Simulation summary

crystal, symmetry, system, method, remark, result
potassium lithium tungsten oxide (KLiWO4), "I-4, #82", -, PET-OMat-S (machine-learned potential), -, incompressibility 24 GPa
CFI3, "Pnma, #62", at 6 gigapascals, r2SCAN+D3(BJ), -, longest C bond length in the first coordination shell 1.359 Å; volumetric strain -23.01 %
lead mercury zinc telluride (Pb2Hg2ZnTe5), "I-4m2, #119", lattice fixed to that of Cd2Hg2ZnTe5, r2SCAN, doubtful, directional harmonic mean hole mass ⟨1/mh*⟩⁻¹ 1.335 m_e
AlAs4GaIn3P, "C2, #5", under biaxial strain of -4.5% in the (100) plane, AM05, -, calculated minimum direct energy gap 0.385 eV